compound & space group & method & density [g/cm³] & energy above competing phases [meV/atom] & cohesive energy [eV/atom] \\
\hline
K4GeTe4 & P-43n & r2SCAN+rVV10 & 3.51 & 3 & 2.94 \\
HfTaCP & #160 & r2SCAN & 11.80 & 10 & 7.41 \\